First-principles data

compound  space group  case  theory  remark  result
Cd₂OS  No. 36  electron transport  r²SCAN with spin–orbit coupling  The undoped crystal's own electrons and holes change the coefficient by 10 μV/K or more up to 10¹⁸ per cm³ at 600 K and up to 10¹⁹ at 900 K, and the second set's often at heavier doping and lower temperature too. Those values hang on the gap, and on giving electrons and holes the same relaxation time. r2SCAN usually makes a gap too narrow. HSE06 gives these bands a gap of 1.06 eV  Seebeck coefficient at 600 K (doping 1e+18 per cm³) -297 μV/K; Seebeck coefficient at 600 K (doping 1e+19 per cm³) -147 μV/K; Seebeck coefficient at 600 K (doping 1e+20 per cm³) -49 μV/K
WGe₂  No. 62  valence-band holes  r²SCAN with spin–orbit coupling  The undoped crystal's own electrons and holes change the coefficient by 10 μV/K or more up to 10²¹ per cm³ at 300 K, up to 10²¹ at 600 K and up to 10²¹ at 900 K, and the second set's often at heavier doping and lower temperature too. Those values hang on the overlap, and on giving electrons and holes the same relaxation time. HSE06 gives these bands no gap  Seebeck coefficient at 600 K (doping 1e+18 per cm³) 9 μV/K; Seebeck coefficient at 600 K (doping 1e+19 per cm³) 9 μV/K; Seebeck coefficient at 600 K (doping 1e+20 per cm³) 12 μV/K; Seebeck coefficient at 600 K (doping 1e+21 per cm³) 26 μV/K
ST12 Ge  -  valence-band holes  HSE06 with spin–orbit coupling  -  Seebeck coefficient at 600 K (doping 1e+18 per cm³) 632 μV/K; Seebeck coefficient at 600 K (doping 1e+19 per cm³) 435 μV/K; Seebeck coefficient at 600 K (doping 1e+20 per cm³) 243 μV/K; Seebeck coefficient at 600 K (doping 1e+21 per cm³) 91 μV/K
PdBiSbO₆  No. 163  valence-band holes  HSE06 with spin–orbit coupling  -  Seebeck coefficient at 600 K (doping 1e+18 per cm³) 567 μV/K; Seebeck coefficient at 600 K (doping 1e+19 per cm³) 375 μV/K; Seebeck coefficient at 600 K (doping 1e+20 per cm³) 225 μV/K; Seebeck coefficient at 600 K (doping 1e+21 per cm³) 119 μV/K
Ca5Ge2N6  C2/c  electrons  r²SCAN with spin–orbit coupling  -  Seebeck coefficient at 600 K (doping 1e+18 per cm³) -440 μV/K; Seebeck coefficient at 600 K (doping 1e+19 per cm³) -247 μV/K; Seebeck coefficient at 600 K (doping 1e+20 per cm³) -93 μV/K
Pb₂O₃  No. 14  valence-band holes  r²SCAN with spin–orbit coupling  The undoped crystal's own electrons and holes change the coefficient by 10 μV/K or more up to 10¹⁸ per cm³ at 900 K, and the second set's often at heavier doping and lower temperature too. Those values hang on the gap, and on giving electrons and holes the same relaxation time. r2SCAN usually makes a gap too narrow. HSE06 gives these bands a gap of 1.97 eV  Seebeck coefficient at 600 K (doping 1e+18 per cm³) 740 μV/K; Seebeck coefficient at 600 K (doping 1e+19 per cm³) 542 μV/K; Seebeck coefficient at 600 K (doping 1e+20 per cm³) 344 μV/K; Seebeck coefficient at 600 K (doping 1e+21 per cm³) 155 μV/K
51R-SiC  R3m  electrons  r²SCAN with spin–orbit coupling  -  Seebeck coefficient at 600 K (doping 1e+18 per cm³) -524 μV/K; Seebeck coefficient at 600 K (doping 1e+19 per cm³) -326 μV/K; Seebeck coefficient at 600 K (doping 1e+20 per cm³) -136 μV/K; Seebeck coefficient at 600 K (doping 1e+21 per cm³) -76 μV/K
CaCuAs  P63/mmc  electrons  HSE06 with spin–orbit coupling  -  Seebeck coefficient at 600 K (doping 1e+18 per cm³) -214 μV/K; Seebeck coefficient at 600 K (doping 1e+19 per cm³) -506 μV/K; Seebeck coefficient at 600 K (doping 1e+20 per cm³) -322 μV/K; Seebeck coefficient at 600 K (doping 1e+21 per cm³) -152 μV/K
NbRbB₂O₆  No. 31  electron transport  HSE06 with spin–orbit coupling  -  Seebeck coefficient at 600 K (doping 1e+18 per cm³) -645 μV/K; Seebeck coefficient at 600 K (doping 1e+19 per cm³) -448 μV/K; Seebeck coefficient at 600 K (doping 1e+20 per cm³) -259 μV/K; Seebeck coefficient at 600 K (doping 1e+21 per cm³) -102 μV/K
RuNiZr₂Sb₂  No. 122  valence-band holes  r²SCAN with spin–orbit coupling  The undoped crystal's own electrons and holes change the coefficient by 10 μV/K or more up to 10¹⁸ per cm³ at 600 K and up to 10¹⁹ at 900 K, and the second set's often at heavier doping and lower temperature too. Those values, of which some even have their sign reversed, hang on the gap, and on giving electrons and holes the same relaxation time. HSE06 gives these bands a gap of 0.83 eV  Seebeck coefficient at 600 K (doping 1e+18 per cm³) 580 μV/K; Seebeck coefficient at 600 K (doping 1e+19 per cm³) 464 μV/K; Seebeck coefficient at 600 K (doping 1e+20 per cm³) 291 μV/K; Seebeck coefficient at 600 K (doping 1e+21 per cm³) 171 μV/K
Sc3OsC4  C2/m  holes  r²SCAN with spin–orbit coupling  The undoped crystal's own electrons and holes change the coefficient by 10 μV/K or more up to 10²¹ per cm³ at 300 K, up to 10²¹ at 600 K and up to 10²¹ at 900 K, and the second set's often at heavier doping and lower temperature too. Those values hang on the overlap, and on giving electrons and holes the same relaxation time. r2SCAN can close a real gap. HSE06 gives these bands no gap  Seebeck coefficient at 600 K (doping 1e+18 per cm³) 23 μV/K; Seebeck coefficient at 600 K (doping 1e+19 per cm³) 23 μV/K; Seebeck coefficient at 600 K (doping 1e+20 per cm³) 23 μV/K; Seebeck coefficient at 600 K (doping 1e+21 per cm³) 20 μV/K
Hg₂SO₄  No. 13  valence-band holes  r²SCAN with spin–orbit coupling  -  Seebeck coefficient at 600 K (doping 1e+18 per cm³) 527 μV/K; Seebeck coefficient at 600 K (doping 1e+19 per cm³) 331 μV/K; Seebeck coefficient at 600 K (doping 1e+20 per cm³) 152 μV/K; Seebeck coefficient at 600 K (doping 1e+21 per cm³) 46 μV/K
chalcopyrite GaCuSe₂  -  electron transport  r²SCAN with spin–orbit coupling  The undoped crystal's own electrons and holes change the coefficient by 10 μV/K or more up to 10¹⁸ per cm³ at 900 K, and the second set's often at heavier doping and lower temperature too. Those values hang on the gap, and on giving electrons and holes the same relaxation time. r2SCAN usually makes a gap too narrow. HSE06 gives these bands a gap of 1.30 eV  Seebeck coefficient at 600 K (doping 1e+18 per cm³) -275 μV/K; Seebeck coefficient at 600 K (doping 1e+19 per cm³) -116 μV/K
Cr₂ScAgO₈  No. 119  electron transport  r²SCAN with spin–orbit coupling  The undoped crystal's own electrons and holes change the coefficient by 10 μV/K or more up to 10¹⁹ per cm³ at 900 K, and the second set's often at heavier doping and lower temperature too. Those values hang on the gap, and on giving electrons and holes the same relaxation time. r2SCAN usually makes a gap too narrow. HSE06 gives these bands a gap of 1.73 eV  Seebeck coefficient at 600 K (doping 1e+18 per cm³) -624 μV/K; Seebeck coefficient at 600 K (doping 1e+19 per cm³) -435 μV/K; Seebeck coefficient at 600 K (doping 1e+20 per cm³) -244 μV/K; Seebeck coefficient at 600 K (doping 1e+21 per cm³) -96 μV/K
RhAgF₄  No. 14  valence-band holes  r²SCAN with spin–orbit coupling  The undoped crystal's own electrons and holes change the coefficient by 10 μV/K or more up to 10¹⁸ per cm³ at 600 K and up to 10¹⁹ at 900 K, and the second set's often at heavier doping and lower temperature too. Those values hang on the gap, and on giving electrons and holes the same relaxation time. r2SCAN usually makes a gap too narrow. HSE06 gives these bands a gap of 2.27 eV  Seebeck coefficient at 600 K (doping 1e+18 per cm³) 688 μV/K; Seebeck coefficient at 600 K (doping 1e+19 per cm³) 520 μV/K; Seebeck coefficient at 600 K (doping 1e+20 per cm³) 324 μV/K; Seebeck coefficient at 600 K (doping 1e+21 per cm³) 142 μV/K
AuK₅As₂  No. 194  electron transport  HSE06 with spin–orbit coupling  -  Seebeck coefficient at 600 K (doping 1e+18 per cm³) -418 μV/K; Seebeck coefficient at 600 K (doping 1e+19 per cm³) -227 μV/K; Seebeck coefficient at 600 K (doping 1e+20 per cm³) -85 μV/K